According to rVV10, C6Br4O6Ru2 (C2/m, #12) (at p = 0.5 GPa) (remark: without LO-TO splitting) has an ω_max(Γ) of 2086 1/cm.